First-principles data

otherwise H-terminated Si(001)-(2×1), reaction Ge2H6(g) → GeH3* + GeH3* (dissociative adsorption; GeH3 goes to the Si atom and GeH3 to the Ge atom) at the two atoms of one dimer (bare Si and bare Ge), lateral cell area of 2.36 nm²
functional: transition-state theory on RPBE//r²SCAN+rVV10
remark: r2SCAN+rVV10 missed its lab check on barriers; a lower path may exist
lg(r/s⁻¹) per free surface site, gas → TS, 1 Torr, 400 °C: -4.3
lg(r/s⁻¹) per free surface site, gas → TS, 1 Torr, 600 °C: -2.9
lg(r/s⁻¹) per free surface site, gas → TS, 1 Torr, 800 °C: -1.9
lg(r/s⁻¹) per free surface site, gas → TS, 1 Torr, 1000 °C: -1.2

previously adsorbate-free (110) face of InP loaded with 6.1 HBr per square nanometer, reaction HBr(g) → HBr(surface, split or whole), A = 1.47 nm² per surface cell
functional: RPBE//r²SCAN+rVV10
remark: r2SCAN+rVV10 missed its lab check on metals; a rebuilt layer, which a real surface needn't reach
mean energy change of the reaction on going from zero to this coverage: -0.92 eV
ΔE_r averaged over the coverage interval starting at 4.1 nm⁻² and ending at this coverage: -0.23 eV

an isolated pair of neutral Se and Ta atoms, lowest electronic state found, spin-unrestricted
functional: scalar-relativistic LDA
remark: unlike r2SCAN's
net number of unpaired electrons at 1.4 Å: 1

a-SiO₂ between two TiN(001) contacts (1.7 extra O/nm²), Si atom (bonded to 3 O at 1.62 to 1.72 Å and 1 Si at 2.36 Å; 1.3 Å from the defect's centre; 3.5 Å into the amorphous SiO2 from the electrode's outer plane) at an O vacancy (3.8 Å into the amorphous SiO2 from the electrode's outer plane) in a stack
functional: LAK ΔSCF on r²SCAN geometries
remark: atoms' shifts narrowly missed their lab check; one small model of the interface; the shift's zero is unsure by a few tenths of an eV; the frozen core made Si's shifts 12% too large in test molecules
Si 2p core-level shift relative to the mean binding energy 3 to 5.5 Å from the metal in defect-free amorphous SiO₂: -0.78 eV

tetragonal (P42/nmc) ZrO₂ doped with Si on 3.12% of the cation sites, plus uncompensated vacancies on 1.56% of the O sites, zero pressure, one Zr₃₁SiO₆₃ SQS
functional: PBEsol
remark: not checked against measurements
computed bandgap (counting any defect levels): 1.19 eV

a-Al₂O₃ slab with 7.2 surface OH per nm², tricarbonyl(cycloheptatriene)molybdenum adsorbed on a full inhibitor layer of ethanol (bound by EtOH + OH* → C2H5O* + H2O; 5.4 per nm²), less one molecule per cell,, 1.11 nm² supercell, gas pressure 10 Pa
functional: transition-state theory on r²SCAN+rVV10
remark: not checked against measurements; one patch of a glass that a learned potential made; the slab has a lower form; with estimated vibrations
lg θ_eq for molecular adsorption at 250 °C, with no reactions considered: -6.3

twin boundary on the (213̄3) plane of hcp Re
functional: PBEsol + Landauer transport
remark: the same calculation in r2SCAN missed its lab check
resistance-area product: 0.970 fΩ m²
mean electron reflection probability: 55.0 %
Landauer–Büttiker conductance per unit area: 0.5665 ×10¹⁵ S/m²

O on Se's site in free-standing monolayer SnSe (puckered)
functional: dielectric-dependent range-separated hybrid r²SCAN
remark: an unsure charge correction; a charge is only barely stable; such values missed their lab check
(0/2+) thermodynamic transition level above the valence band edge: 0.03 eV
(0/2+) thermodynamic transition level below the conduction band edge: 2.16 eV
ε(+2/0) − E_vac: -5.05 eV

tetragonal TiAlN₂ (space group I4₁/amd), nickel replacing titanium, ordered alloy
functional: r²SCAN
remark: not checked against measurements
heat of solution of nickel (references: bulk Ni and bulk Ti): 3.53 eV

one adsorbed Pd atom on an Pt(110) substrate
functional: transition-state theory on r²SCAN+rVV10 with PBEsol's prefactor
remark: this method missed its lab check on barriers; the slab's magnetism may be an artefact
single-path hopping rate in the second most favourable direction at 25 °C: 1.6e-12 s⁻¹
single-path hopping rate in the second most favourable direction at 100 °C: 1.2e-07 s⁻¹
single-path hopping rate in the second most favourable direction at 250 °C: 0.043 s⁻¹
single-path hopping rate in the second most favourable direction at 400 °C: 51 s⁻¹

Ce-doped o-ZrO₂ (Pca2₁) at 12.5% of the cation sites, with the dopants layered in successive adjacent cation planes perpendicular to b, mechanically free Zr₂₈Ce₄O₆₄ cell, single-domain switching, spacer layers turning polar and polar layers nonpolar
functional: r²SCAN
remark: the same calculation in r2SCAN+rVV10 missed its lab check; real films switch at far lower fields
ideal coercive field from the steepest point of the switching energy profile, forward: 6.1 MV/cm
intrinsic coercive field from the maximum slope of the switching path, backward: 6.1 MV/cm

Hf₀.₅Zr₀.₅O₂, tetragonal, S.G. P42/nmc, 18.8% of cation sites occupied by Si, zero pressure, one Hf₁₃Zr₁₃Si₆O₆₄ SQS
functional: LDA
remark: not checked against measurements; the tetragonal cell is distorted, and is tetragonal only on average
shortest pseudocubic lattice parameter: 4.939 Å
median of the three pseudocubic lattice parameters: 4.967 Å
max(a_pc, b_pc, c_pc): 5.143 Å

hcp Ru(0001) with one adsorbed Ru atom per cell, A = 101 Å² per surface cell
functional: r²SCAN
mean distance between added Ru atoms and their bonded Ru neighbors in the substrate: 2.37 Å

TiI₄ + Al(CH₃)₂Cl → TiClI₃ + Al(CH₃)₂I (gas-phase ligand exchange)
functional: ωB97X-D3(BJ)
new Ti–Cl bond length in the first product: 2.15 Å
Mayer bond order of the new Ti-Cl bond in the first product: 1.23
q_Hirshfeld(Ti) in product 1: 0.23 e
newly formed Al–I bond distance in product 2: 2.47 Å
Mayer bond order between the newly bonded Al and I atoms in the second product: 1.13
Hirshfeld charge of the aluminum atom in the second product: 0.53 e

tetragonal Hf₂Si (space group I4/mcm), vacancy-mediated Hf self-diffusion jump, jump distance 3.3 Å, fractional displacement (-0.31, 0, -0.5)
functional: LAK + a wind-force scattering model
remark: the same calculation in r2SCAN missed its lab check; its sign is often wrong in transition metals
wind effective charge–resistivity product K for current along the hop direction (negative if the atom is pushed with the electrons): -96 μΩ-cm

atomic F adsorbed on Si-terminated PtSi(011) (axes b < a < c), lateral cell area: 1.58 nm²
functional: optB88-vdW//rev-vdW-DF2
remark: not checked against measurements; lies above a mixture of thinner and denser layers in rev-vdW-DF2; may be far too high, as forms that rebuild the surface were set aside
mean formation energy per adsorbate at 5.7 per nm², against F₂(g): -4.41 eV

perovskite GdScO3, (001) film at -2% biaxial strain, space group P21/m, pseudocubic axes a ≤ b
functional: r²SCAN+rVV10
remark: this method missed its lab check; r2SCAN+rVV10 missed a lab check of how strain shifts anatase's soft mode
soft-mode frequency along the a axis: 177 cm⁻¹
soft phonon frequency for polarization along b: 129 cm⁻¹
soft phonon frequency for polarization along c: 94 cm⁻¹
soft-mode fraction of the ionic dielectric constant along a: 0.21
relative weight of the soft mode in the phonon part of the permittivity (E ∥ b): 0.49
soft-mode share of the c-axis lattice permittivity: 0.12

aqueous complexation of [WO(C₂O₄)(OH)₂(H₂O)] by C₂H₂O₄ to produce [WO₂(C₂HO₄)(C₂H₂O₄)(OH)(H₂O)], ligand, in any protonation state: oxalate
functional: r²SCAN-D4/SMD//B3LYP-D4 with 12 explicit outer waters
remark: not checked against measurements, and ωB97M-V/SMD's mean absolute error on binding constants is 1.8 log units; a species often fell apart among outer waters; a species may have a lower form
base-10 logarithm of the equilibrium constant at 25 °C: -11.3

ZrCl2 adsorbed on Si-terminated ZrSi2(021) (axes c < a < b)
functional: rev-vdW-DF2
minimum bond length from adsorbed-species zirconium to surface silicon: 2.62 Å
shortest Zr_ads–Zr_surf distance: 3.41 Å
minimum bond length from adsorbed-species chlorine to surface zirconium: 2.80 Å
r_max(Zr–Cl), adsorbate-internal bonds: 2.46 Å

one Y atom on free-standing pristine hexagonal bilayer SiO2
functional: RPBE on r²SCAN+rVV10 geometries
remark: the same calculation in r2SCAN+rVV10 missed its lab check; the path didn't fully converge
E_TS − E_free atom for penetration through the sheet: 1.71 eV

the reaction NH3* + Cl* → NH2* + HCl* on Al/Ir-terminated IrAl(110)
functional: harmonic transition-state theory on r²SCAN+rVV10//rev-vdW-DF2
remark: the same calculation in rev-vdW-DF2 missed its lab check on barriers; a lower minimum lies just before the saddle
common logarithm of the rate constant of the forward reaction in s⁻¹ per site, at 200 °C and unit coverages: -2.2
common logarithm of the rate constant of the forward reaction in s⁻¹ per site, at 300 °C and unit coverages: 0.2
common logarithm of the rate constant of the forward reaction in s⁻¹ per site, at 400 °C and unit coverages: 1.9

pristine Au(111), ordered monolayer of the phosphonic acid C6H7O3P (R-PO(OH)2 → RPO3H* + ½ H2, R = phenyl), molecules packed at 3.92 per nm², 2 to a cell
functional: BEEF-vdW on rev-vdW-DF2 geometries
remark: not checked against measurements; without the herringbone reconstruction
energy of reaction per attached molecule starting from the unfunctionalised substrate and the gas (negative if downhill): -0.19 eV
work function Φ of the uncoated substrate: 5.39 eV

reaction Zn(SH)₂(g) + e⁻ → Zn(SH)⁺(g) + SH(g) + 2e⁻
functional: r²SCAN-D4//ωB97X-D3(BJ)
remark: not checked against measurements
0 K thermochemical threshold energy: 11.86 eV

gaseous GaMe(iPr), name: isopropyl(methyl)gallium
functional: binary-encounter-Bethe (BEB) theory on Hartree-Fock orbitals with an ωB97M-V threshold
remark: not checked against measurements
total ionisation cross section σ_ion for 8 eV electrons: 0.248 Å²
total ionisation cross section σ_ion for 10 eV electrons: 0.692 Å²
total ionisation cross section σ_ion for 12 eV electrons: 1.28 Å²
total ionisation cross section σ_ion for 15 eV electrons: 2.53 Å²
total ionisation cross section σ_ion for 20 eV electrons: 5.80 Å²
total ionisation cross section σ_ion for 30 eV electrons: 10.3 Å²